Computed values

Within SevenNet-0 (machine-learned potential), the Mn-Fe-Al compound Mn₁₄FeAl (Amm2, orthorhombic) is found to have a ΔEf of 0.0 eV per atom.

Within HSE06, ZnAu2Ga (P63/mmc) (at 10 GPa) is found to have a calculated VBM–CBM gap of 0.0 eV.

Within GGA-PBEsol, LaY₂Al₃O₉ (lanthanum yttrium aluminum oxide) (Cm, monoclinic) is found to have a cell volume per atom of 12 Å³/atom.

PbSnMgSe₃ (lead tin magnesium selenide) (P2₁/m, monoclinic) was studied in optB86b-vdW (remark: doubtful: it includes the strain energy of another functional's geometry), where its ΔEf equals -0.7 eV per atom.